Task: estimate the r²SCAN+U result for the iron gallium fluoride FeGaF5 [Immm].
Answer: zz component of the Fe electric-field-gradient tensor in its principal axis system 11.4 ×10²¹ V/m², η_Q(Fe) 0.60, zz component of the Ga electric-field-gradient tensor in its principal axis system -1.02 ×10²¹ V/m², η_Q(Ga) 0.85, Ga quadrupolar coupling constant C_Q (absolute value) 4.21 MHz and highest ν_NQR(Ga) 2.34 MHz

Task: estimate the r²SCAN result for Ca2Al(SO4)2ClF2·4H2O [I4/m].
Answer: zz component of the Ca electric-field-gradient tensor in its principal axis system -0.29 ×10²¹ V/m², η_Q(Ca) 0.00, Ca quadrupolar coupling constant C_Q (absolute value) 0.289 MHz, highest ν_NQR(Ca) 0.062 MHz, zz component of the Al electric-field-gradient tensor in its principal axis system -1.13 ×10²¹ V/m² and η_Q(Al) 0.00

Q: What does r²SCAN+rVV10 give for the calcium indium antimonide Ca3In2Sb4 [Pnnm]?
A: The zz component of the In electric-field-gradient tensor in its principal axis system is -3.40 ×10²¹ V/m², the η_Q(In) is 0.64, the In quadrupolar coupling constant C_Q (absolute value) is 63.4 MHz and the highest ν_NQR(In) is 10.2 MHz.

Q: What does r²SCAN+rVV10 give for C14H8N2 [P21/c]?
A: The zz component of the N electric-field-gradient tensor in its principal axis system is -10.2 ×10²¹ V/m², the η_Q(N) is 0.34, the N quadrupolar coupling constant C_Q (absolute value) is 5.04 MHz and the highest ν_NQR(N) is 4.21 MHz.

Task: estimate the r²SCAN result for intermetallic Mg14NiSn [P-6m2].
Answer: zz component of the Ni electric-field-gradient tensor in its principal axis system 0.67 ×10²¹ V/m², η_Q(Ni) 0.00, Ni quadrupolar coupling constant C_Q (absolute value) 2.61 MHz and highest ν_NQR(Ni) 1.30 MHz

Q: What does r²SCAN+U+rVV10 give for the cesium molybdenum chloride Cs3Mo2Cl9 [P63/mmc]?
A: The zz component of the Mo electric-field-gradient tensor in its principal axis system is -0.109 ×10²¹ V/m², the η_Q(Mo) is 0.04, the Mo quadrupolar coupling constant C_Q (absolute value) is 0.058 MHz and the highest ν_NQR(Mo) is 0.017 MHz.

Q: What does r²SCAN+U give for the iron vanadium fluoride FeVF6 [R-3]?
A: The zz component of the F electric-field-gradient tensor in its principal axis system is 10.2 ×10²¹ V/m² and the η_Q(F) is 0.10.

Q: What does r²SCAN give for ordered Ba0.5Sr0.5Si2 [Pnma]?
A: The zz component of the Ba electric-field-gradient tensor in its principal axis system is 3.20 ×10²¹ V/m², the η_Q(Ba) is 0.31, the Ba quadrupolar coupling constant C_Q (absolute value) is 18.3 MHz, the highest ν_NQR(Ba) is 9.28 MHz, the zz component of the Sr electric-field-gradient tensor in its principal axis system is 2.03 ×10²¹ V/m² and the η_Q(Sr) is 0.50.

Q: What does r²SCAN+rVV10 give for Cs2SeS4 [C2/m]?
A: The zz component of the Cs electric-field-gradient tensor in its principal axis system is -6.55 ×10²¹ V/m², the η_Q(Cs) is 0.11, the Cs quadrupolar coupling constant C_Q (absolute value) is 0.543 MHz, the highest ν_NQR(Cs) is 0.116 MHz, the zz component of the Se electric-field-gradient tensor in its principal axis system is -69.0 ×10²¹ V/m² and the η_Q(Se) is 0.09.

Q: What does r²SCAN give for YZrRh2 [P4/mmm]?
A: The zz component of the Y electric-field-gradient tensor in its principal axis system is 4.78 ×10²¹ V/m², the η_Q(Y) is 0.00, the zz component of the Zr electric-field-gradient tensor in its principal axis system is -1.10 ×10²¹ V/m², the η_Q(Zr) is 0.00, the Zr quadrupolar coupling constant C_Q (absolute value) is 4.69 MHz and the highest ν_NQR(Zr) is 1.41 MHz.

Task: estimate the r²SCAN result for intermetallic TaV5 [P63/mmc].
Answer: zz component of the Ta electric-field-gradient tensor in its principal axis system -3.90 ×10²¹ V/m², η_Q(Ta) 0.00, Ta quadrupolar coupling constant C_Q (absolute value) 299 MHz and highest ν_NQR(Ta) 64.0 MHz

Q: What does r²SCAN+rVV10 give for C3H5F6FeN4O3P [P-1]?
A: The zz component of the Fe electric-field-gradient tensor in its principal axis system is -0.74 ×10²¹ V/m² and the η_Q(Fe) is 0.90.

Q: What does r²SCAN give for the strontium aluminum fluoride SrAlF6 [Fm-3m]?
A: The zz component of the Sr electric-field-gradient tensor in its principal axis system is 0.00 ×10²¹ V/m², the zz component of the Al electric-field-gradient tensor in its principal axis system is 0.00 ×10²¹ V/m², the zz component of the F electric-field-gradient tensor in its principal axis system is 2.77 ×10²¹ V/m² and the η_Q(F) is 0.00.

Task: estimate the r²SCAN+rVV10 result for CuBrCl3 [P-1].
Answer: zz component of the Cu electric-field-gradient tensor in its principal axis system -14.3 ×10²¹ V/m², η_Q(Cu) 0.05, Cu quadrupolar coupling constant C_Q (absolute value) 75.8 MHz, highest ν_NQR(Cu) 37.9 MHz, zz component of the Br electric-field-gradient tensor in its principal axis system 90.6 ×10²¹ V/m² and η_Q(Br) 0.25

Task: estimate the r²SCAN+rVV10 result for GeMoTe6 [C2/m].
Answer: zz component of the Ge electric-field-gradient tensor in its principal axis system -11.6 ×10²¹ V/m², η_Q(Ge) 0.12, Ge quadrupolar coupling constant C_Q (absolute value) 54.8 MHz, highest ν_NQR(Ge) 9.12 MHz, zz component of the Mo electric-field-gradient tensor in its principal axis system -2.20 ×10²¹ V/m² and η_Q(Mo) 0.00

Q: What does r²SCAN+rVV10 give for C6H18AsCl2NSi2 [P-1]?
A: The zz component of the N electric-field-gradient tensor in its principal axis system is -5.48 ×10²¹ V/m², the η_Q(N) is 0.77, the N quadrupolar coupling constant C_Q (absolute value) is 2.71 MHz, the highest ν_NQR(N) is 2.55 MHz, the zz component of the As electric-field-gradient tensor in its principal axis system is -30.9 ×10²¹ V/m² and the η_Q(As) is 0.21.

Task: estimate the r²SCAN result for intermetallic Ta4WRh [P4/mmm].
Answer: zz component of the W electric-field-gradient tensor in its principal axis system 0.90 ×10²¹ V/m², η_Q(W) 0.00, zz component of the Rh electric-field-gradient tensor in its principal axis system -9.80 ×10²¹ V/m² and η_Q(Rh) 0.00

Task: estimate the r²SCAN+rVV10 result for the silver indium titanium telluride AgInTiTe3 [P21/m].
Answer: zz component of the Ag electric-field-gradient tensor in its principal axis system -0.91 ×10²¹ V/m², η_Q(Ag) 0.15, zz component of the In electric-field-gradient tensor in its principal axis system 3.43 ×10²¹ V/m², η_Q(In) 0.59, In quadrupolar coupling constant C_Q (absolute value) 63.9 MHz and highest ν_NQR(In) 10.4 MHz

Q: What does r²SCAN+rVV10 give for the barium rhodium tin silicide Ba2Rh2SnSi [P4mm]?
A: The zz component of the Rh electric-field-gradient tensor in its principal axis system is -0.77 ×10²¹ V/m², the η_Q(Rh) is 0.73, the zz component of the Sn electric-field-gradient tensor in its principal axis system is -5.24 ×10²¹ V/m², the η_Q(Sn) is 0.00, the zz component of the Si electric-field-gradient tensor in its principal axis system is 1.50 ×10²¹ V/m² and the η_Q(Si) is 0.00.

Q: What does r²SCAN give for the lanthanum palladium platinum boride La3Pd9PtB2 [P-3m1]?
A: The zz component of the B electric-field-gradient tensor in its principal axis system is -0.27 ×10²¹ V/m², the η_Q(B) is 0.00, the B quadrupolar coupling constant C_Q (absolute value) is 0.270 MHz and the highest ν_NQR(B) is 0.135 MHz.

Task: estimate the r²SCAN result for K6O(PO4)Cl [F-43m].
Answer: zz component of the K electric-field-gradient tensor in its principal axis system 4.77 ×10²¹ V/m², η_Q(K) 0.45, K quadrupolar coupling constant C_Q (absolute value) 6.95 MHz, highest ν_NQR(K) 3.59 MHz, zz component of the P electric-field-gradient tensor in its principal axis system 0.00 ×10²¹ V/m² and zz component of the Cl electric-field-gradient tensor in its principal axis system 0.00 ×10²¹ V/m²

Q: What does r²SCAN give for the yttrium rhodium tin germanide Y3RhSn3Ge2 [P-62m]?
A: The zz component of the Y electric-field-gradient tensor in its principal axis system is -1.52 ×10²¹ V/m², the η_Q(Y) is 0.28, the zz component of the Rh electric-field-gradient tensor in its principal axis system is 0.82 ×10²¹ V/m², the η_Q(Rh) is 0.00, the zz component of the Sn electric-field-gradient tensor in its principal axis system is -15.4 ×10²¹ V/m² and the η_Q(Sn) is 0.01.

Task: estimate the r²SCAN result for intermetallic La2TiPd9 [P4/mmm].
Answer: zz component of the La electric-field-gradient tensor in its principal axis system -0.82 ×10²¹ V/m², η_Q(La) 0.00, La quadrupolar coupling constant C_Q (absolute value) 4.10 MHz, highest ν_NQR(La) 0.879 MHz, zz component of the Ti electric-field-gradient tensor in its principal axis system -0.93 ×10²¹ V/m² and η_Q(Ti) 0.00

Q: What does r²SCAN give for intermetallic Ca4Ni3Cu [Pmm2]?
A: The zz component of the Cu electric-field-gradient tensor in its principal axis system is 2.80 ×10²¹ V/m², the η_Q(Cu) is 0.90, the Cu quadrupolar coupling constant C_Q (absolute value) is 14.9 MHz and the highest ν_NQR(Cu) is 8.37 MHz.